When an In atom (with a share of the trapped electrons; neighbours O at 2.09, 2.27, 2.30, 2.46 and 2.50 Å; nearest metal In at 2.85 Å; 2.3 Å from the defect) at an O vacancy (charge 0; the missing O was bonded to 3 In and 1 Ga; nearest metals In at 1.7 Å, In at 2.3 Å, Ga at 2.5 Å, Ga at 2.8 Å and In at 2.8 Å) in amorphous In-Ga-Zn oxide (In:Ga:Zn = 2:3:1) is calculated with r2SCAN (remark: such values missed their lab check, which had only other elements; a learned potential made the glass), the C_Q(¹¹⁵In) is -232 MHz and the EFG asymmetry parameter η is 0.74.
We ran LAK on r2SCAN geometries on an In atom (bonded to 6 O and 1 H; to 5 O without the defect; 2.15 Å from the defect) at interstitial H (charge -1; as H on metal; nearest metals In at 1.8 Å, In at 2.1 Å, Ga at 2.7 Å, In at 3.2 Å and Ga at 3.4 Å) in amorphous In-Ga mixed oxide with a molar In-to-Ga ratio of 1:1 (remark: such values missed their lab check, which had only other elements; a learned potential made the glass; usually not the lowest form at this charge; includes a lasting rearrangement of the glass) and found that its C_Q(¹¹⁵In) is 178 MHz.